Simulation summary

When the product complex of the gas-phase abstraction MoI4 + SiCl3 → MoI3 + SiCl3I (quartet) is calculated with ωB97X-D3(BJ), the Mo-I distance (bond that the reaction breaks) is 2.84 Å, the Mo-I Mayer bond order (bond that the reaction breaks) is 0.45, the Si-I distance (bond that the reaction forms) is 2.41 Å and the Si-I Mayer bond order (bond that the reaction forms) is 1.10.